DD-RSH-CAM predicts that a Cu substitutional on C in 3C-carborundum (remark: a further charge may be stable; a lower state may be missing; this method missed its lab check) has a lowest value of q among the stable charge states of 0.00 e.
r2SCAN on HSE06 geometries gives Cu on C's site in C [Fd-3m] (charge +1, spin 1, about C3v symmetry, nucleus: C with 4 C at 1.52 to 1.55 Å and 1 Cu at 2.48 Å, 2.48 Å from the atom with the most spin, mean of 3 alike) a local spin population from Voronoi analysis of -0.001 electrons.
HSE06 (relaxed in HSE06) predicts that H_O (one H on an O site) in amorphous In-Ga-Zn oxide with In:Ga:Zn = 1:1:2 (mean over sites) (remark: a learned potential made the glass; not checked against measurements; the RPA puts such levels lower in energy; some of its traps are shallow in r2SCAN, and may ionise in a larger cell) has a (-1/+1) thermodynamic transition level below the conduction band edge of -0.52 eV and an E_CBM − ε(+1/-1), with any energy-lowering hop made in each charge state of -0.67 eV.
PBEsol ΔSCF on r2SCAN+rVV10 geometries gives an F atom (in F5Mo; bonded to Mo; accepting 2 H bonds from O) of reacted MoF6 (split into F5MoO (with O from the slab, with no bond to the surface) and F (on Al)) on OH-terminated amorphous Al₂O₃ (7.2 OH nm⁻²) (coverage 0.90 per nm²) (remark: not checked against measurements; one small patch, and a learned potential made the glass; the surface is metastable, as it has a lower form; includes a rearrangement of the slab; other products may be lower) a F 1s binding energy shift relative to F bonded to Mo in gas-phase MoF₆ of -3.38 eV.
DFT (r2SCAN) gives N on O's site next to a vacancy of O in monoclinic HfO2 [P21/c] (charge +3, on the O site with 3 Hf at 2.04 to 2.14 Å, atom: O with 1 N at 1.53 Å and 2 Hf at 2.06 to 2.17 Å, 1.5 Å from the defect) a ground-state Bader charge of O of -0.93 e and a defect-induced change in the Bader charge on oxygen of 0.36 e.
HSE06 on r2SCAN geometries predicts that an H atom (neighbours Zn at 1.71 Å (which has 3 O), In at 1.82 Å (4 O); nearest O at 2.59 and 2.68 Å) at an O vacancy holding two H (charge 0; as two H on metals; the missing O was bonded to 2 In, 1 Ga and 1 Zn; nearest metals In at 2.1 Å, Zn at 2.2 Å, Ga at 2.3 Å, In at 2.6 Å and Zn at 3.0 Å) in InGaZnO₄ in the amorphous phase (remark: such values missed their lab check, which had only other elements; a learned potential made the glass) has a ²H quadrupole coupling constant C_Q of 0.074 MHz and a quadrupolar asymmetry of 0.25.
DFT (r2SCAN) predicts that an O atom (bonded to 1 Ga and 3 Zn; 3.46 Å from the defect) at an O vacancy holding two H (charge +2; as one H on metal and a hydroxyl; the missing O was bonded to 3 In and 1 Ga; nearest metals Ga at 1.8 Å, In at 2.3 Å, In at 2.5 Å, In at 2.5 Å and Ga at 3.6 Å) in amorphous 2:1:2 indium-gallium-zinc oxide (remark: such values missed their lab check; a learned potential made the glass) has a ¹⁷O QCC (C_Q) of -1.82 MHz and a quadrupolar asymmetry of 0.57.
transition-state theory on rev-vdW-DF2//r2SCAN+rVV10 predicts that the reaction Mo(CO)6 → Mo(CO)5* + CO at a full inhibitor layer of butanoic acid (bound by nPrCOOH + OH* → C4H7O2* + H2O; 3.4 per nm²) on amorphous SiO₂ surface with an OH density of 4.1 nm⁻² (1.45 nm² cell, gas at 10 Pa) (remark: not checked against measurements; one patch of a glass that a learned potential made; the slab has a lower form; with estimated vibrations) has a log10[k(250 °C)/s⁻¹] for the adsorbed precursor state reacting of -3.5.
ωB97X-D3(BJ) gives gaseous BMe2Cl⁺ (doublet, cation of: chlorodimethylborane) a boron–carbon distance (centre to ligand) of 1.638 angstrom, a B-Cl internuclear distance of 1.665 angstrom, a C–B–C angle of 106 ° and a ∠C–B–Cl of 127 °.
scalar-relativistic LDA predicts that an isolated pair of neutral Cu and Rb atoms (lowest electronic state found, relative to the separate atoms) (remark: not checked against measurements) has a pair potential V(r) at r = 2 Å of -0.404 eV, a pair potential V(r) at r = 2.2 Å of -1.351 eV and a pair potential V(r) at r = 2.4 Å of -1.830 eV.
ωB97M-V/SMD//B3LYP-D4 predicts that the intermediate in the aqueous cleavage of the Si-Cl bond of SiCl(OH)2-Cl by F⁻ (3 further explicit waters, etchant at 1 mol/L, associative path; at this point: adduct) has a Wiberg bond index of the Si–Cl bond to the leaving group of 0.53, a central Si atomic charge (IAO) of 1.71 e, a leaving Cl atom charge (IAO) of -0.59 e and a bond order (Wiberg) of the new Si–F linkage of 0.59.
ωB97M-V//ωB97X-D3(BJ) predicts that gaseous Mo(CF3)F4 (name: tetrafluoro(trifluoromethyl)molybdenum) (remark: not checked against measurements) has an adiabatic ionization energy (rearranged cation) of 9.06 eV.
DFT-LDA gives wurtzite AlN with 8.33% In and 8.33% Y on the cation sublattice (stress-free, one quasi-random Al40In4Y4N48 cell, single domain) (remark: not checked against measurements) a piezoelectric coefficient e33 of 1.67 C m⁻², a piezoelectric coefficient e31 of -0.68 C m⁻², a piezoelectric coefficient e15 of -0.41 C m⁻² and an effective piezoelectric stress coefficient e31,f of a clamped film of -1.30 C m⁻².
DFT (r2SCAN) gives Re at the Σ17 (530)[001] symmetric tilt grain boundary in bcc Mo (substituting on the most compressed Mo site, one solute atom per 0.87 nm²) (remark: this method missed its lab check) a segregation energy relative to a substitutional site in bulk Mo (negative = favorable segregation) of -0.25 eV.
optB88-vdW//rev-vdW-DF2 gives CH₃CH₂CH₂C* → CH₃CH₂CHC* + H* on the Si-terminated C54-TiSi₂(111) surface (remark: not checked against measurements) a reaction energy E_rxn, non-interacting separate adsorbates of 0.07 eV.
DFT (r2SCAN) gives a complex of hydrogen with a Si dangling bond (back-bonded to 2 Si + 1 O) in the near-interface region of Al₂O₃ on Si(001) (0.6 Å into the Si from interface 1, the upper (001) face of Si against Al2O3) (remark: one site in one model; a lower structure may be missing; the same calculation in HSE06 missed its lab check) a binding energy Eb referenced to an isolated H atom, positive for a bound state, with the defect charge unchanged at 0 of 3.43 eV, a binding energy Eb with respect to a free H atom (EF at the Si VBM, Eb > 0 if bound) of 3.10 eV, an Eb vs. free H atom (EF at Si midgap, positive if bound) of 3.43 eV and a BE relative to gas-phase atomic H (EC − EF = 0 in Si, positive = favorable binding) of 3.34 eV.
PBE0-D3(BJ)//ωB97X-D3(BJ) gives the product complex of the gas-phase protolysis Cu(Me-amd) + HI → CuI + HMe-amd (singlet; HMe-amd: N,N'-dimethylacetamidine, Me-amd: N,N'-dimethylacetamidinate) (remark: not checked against measurements) a relative enthalpy at 298 K (vs. separated reactants) of -309.3 kJ/mol.
DFT (r2SCAN) predicts that Cu interstitial in a-TiSi₂O₆ (mean over cells' lowest sites) (remark: not checked against measurements; a learned potential made the glass) has a (+1/+2) thermodynamic transition level above the valence band edge of 0.74 eV.
optB88-vdW//rev-vdW-DF2 predicts that the surface reaction MoF₆* + Si* → MoF₅* + SiF* on the Si-terminated (112) surface of tetragonal MoSi₂ (remark: the same calculation in rev-vdW-DF2 missed its lab check; the surface itself rearranges; a lower path, on which other bonds change too, may exist; only an estimate, as no saddle converged) has an ETS − EIS, with the reactants adsorbed separately as the initial state of 2.43 eV.
RPBE on rescaled r2SCAN geometries gives P at a vacancy trap on the Al sublattice of scandium trialuminide (Al₃Sc) [Pm-3m] (P next to 4 Sc and 8 Al, including the vacancy's formation, P taken from PH3 with release of H2, removed Al referred to the pure element) (remark: not checked against measurements) a solution energy without ZPE correction of 0.51 eV and an energy of solution corrected for zero-point vibrations using r2SCAN frequencies of 0.31 eV.
rev-vdW-DF2 predicts that the transition state for inward diffusion of F at RhAl(110) with mixed Al/Rh termination (1.3 F atoms/nm², between its most stable site on the surface and that 2.15 to 4.3 Å deep) has a F local-mode frequency, lower of two normal to the migration path, host frozen of 346 cm-1 and a higher frequency of the two F modes orthogonal to the reaction coordinate in a rigid host of 493 cm-1.
ωB97M-V/SMD//B3LYP-D4 predicts that the intermediate in the aqueous cleavage of the Si-Si bond of SiH(OH)-SiH2 in the ring SiH(OH)(SiH2)3 (a cluster model of amorphous silicon) by water (3 further explicit waters, in pure water, direct path with no adduct; at this point: with the bond broken and a new group on the center) has a central Si atomic charge (IAO) of 1.20 e and a leaving Si atom charge (IAO) of -0.31 e.
harmonic transition-state theory on optB88-vdW//rev-vdW-DF2 gives the decomposition CH₃C(CH₃)O* → CH₃CCH₃* + O* over Al-terminated γ-TiAl(110) (remark: the same calculation in rev-vdW-DF2 missed its lab check on barriers) a log10 kf(200 °C) in s⁻¹ of 11.9, a log10 kf(300 °C) in s⁻¹ of 12.2, a log10 kf(400 °C) in s⁻¹ of 12.4 and a log10 of the reactive sticking coefficient at 300 °C of 0.0.
ωB97M-V//ωB97X-D3(BJ) predicts that the gas-phase ion-pair formation e⁻ + MoCl4(OMe) → MoCl4⁻ + OCH3⁺ (rearranged) + e⁻ (remark: not checked against measurements; far from the other functionals) has a thermochemical onset at 0 K of 6.36 eV.
PBE0-D3(BJ)//ωB97X-D3(BJ) predicts that the gas-phase dissociation ZnMeCl → ZnMe + Cl (remark: not checked against measurements) has a dissociation energy at 0 K of 4.62 eV.
hybrid DFT (HSE06) predicts that Zn on Zr's site in monoclinic ZrO2 [P21/c] (with the pure elements as reservoirs) (remark: a hybrid suits this metal reservoir poorly; not checked against measurements) has a formation energy with the Fermi level at midgap of 7.85 eV, a most stable charge state with the Fermi level at midgap of -2 e, an E_form at the VBM (q = 0) of 10.32 eV and an E_form at the VBM (q = -2) of 13.12 eV.
DFT (r2SCAN) predicts that an Ir substitutional on Si in zincblende SiGe (an ordered alloy, charge +1) (remark: such values missed their lab check; one k-point can split like atoms by about 0.3 eV) has an initial-state chemical shift of the Ge 2p binding energy with respect to the defect-free host, averaged over 4 atoms located 2.4 Å from the center of the defect of 0.29 eV.
ωB97X-D3(BJ) gives the transition state of the gas-phase protolysis InCp + HCOOH → In(HCOO) + CpH (singlet path) a H···C separation in the nascent bond of 1.40 angstrom and a H–C Mayer bond order (forming bond) of 0.45.
rev-vdW-DF2//r2SCAN+rVV10 gives the reaction BH3(g) → BH2* + H* (dissociative adsorption) at facing atoms of two dimer rows (bare Si and bare Si) on clean Si(001)-2×1 (2.36 nm² cell) (remark: not checked against measurements) a pre-reaction adsorption energy, negative when bound of -1.29 eV.
PBEsol + defect scattering theory gives N substituting for Mo in an off-center position in pentamolybdenum trisilicide (Mo₅Si₃) [I4/mcm] (the 4b Mo site) (remark: not checked against measurements) an isotropic average of the dilute-limit defect resistivity per at.% of 47.9 μΩ cm per at.%.
ωB97X-D3(BJ) predicts that gaseous SiCl(OH)2 (name: chlorodihydroxosilicon) has a Hirshfeld charge of the silicon atom of 0.38 e, a Hirshfeld charge of the chlorine atom of -0.15 e, a Hirshfeld (stockholder) charge on each hydroxo group of -0.11 e, a net Hirshfeld spin population at the Si site of 0.69, a net Hirshfeld spin population at the Cl site of 0.13 and a Hirshfeld spin population on each OH ligand of 0.09.
TASK on r2SCAN geometries gives 3C-SiC (F-43m) with P on 1.56% of the C sites (7.6×10²⁰ cm⁻³) (periodic array of neutral dopants, at the undoped r2SCAN lattice, no spin-orbit coupling) (remark: not checked against measurements) a doped-to-undoped band velocity ratio at the Fermi surface, corrected for supercell band folding of 1, an unfolded spectral weight at the Fermi wave vector kF of 95 %, a phosphorus admixture in the band at the Fermi energy of 2.0 % and a projected weight of the undoped band on the atom to be replaced, at the Fermi surface of 0.4 %.